DFT results

Task: estimate the MACE-MPA-0 (machine-learned potential) result for C49 HfSi₂ (at 4 GPa) (remark: without LO-TO splitting).
Answer: maximum zone-center phonon frequency (no LO-TO splitting) 414 cm⁻¹

Task: estimate the DFT-HSE06 result for Rb2VF4 (space group I4/mmm) (+1% biaxial strain in the (001) plane, other dimensions held).
Answer: magnetic moment 0.0 Bohr magnetons per atom

Q: What does HISS give for monoclinic In₄NiCuAg₆ (space group Cm, monoclinic)?
A: The average volume per atom is 18 A^3/atom.

Q: What does DFT-HSE06 give for monoclinic ordered MgSnP₁.₅As₀.₅ (space group C2, monoclinic)?
A: The average volume per atom is 26 A^3/atom.

Q: What does MACE-MPA-0 (machine-learned potential) give for rhombohedral Pb₂AgLiCl₆ (space group R3, rhombohedral)?
A: The Hill-averaged shear modulus GH is 5.50 GPa, the aggregate Young's modulus Y (VRH) is 15.25 GPa, the c11 is 32.37 GPa, the c12 is 22.81 GPa, the c13 is 16.83 GPa and the c33 is 27.27 GPa.

Q: What does DFT-PBEsol give for rock salt GaN ((111) plane strained biaxially by -2%)?
A: The E_strained − E_unstrained is 14.24 meV/atom and the mean in-plane stress σ∥ (positive = tensile) is -12.59 GPa.

Q: What does PET-MAD-S 1.6 (machine-learned potential) give for cubic IrTi₇ (space group Pm3̄, cubic)?
A: The average volume per atom is 16 A^3/atom.

Q: What does DFT-PBEsol give for tetragonal ordered AlP₀.₆As₀.₄ (space group I4̄m2, tetragonal)?
A: The polycrystalline transverse sound velocity is 3.840 km s⁻¹ and the elastic Debye temperature θD is 458.3 K.